Calculated properties

| compound | case | functional | remark | ⁶⁷Zn quadrupolar coupling constant C_Q [MHz] |
|---|---|---|---|---|
| InGaZnO4 (amorphous) | Zn atom (bonded to 5 O; to 4 O without the defect; 2.22 Å from the defect) at interstitial H (charge +1; as a hydroxyl; nearest metals Zn at 2.2 Å, Zn at 2.4 Å, In at 2.5 Å, Ga at 2.7 Å and Ga at 2.8 Å) | HSE06 on r2SCAN geometries | such values missed their lab check; a learned potential made the glass | -12.2 |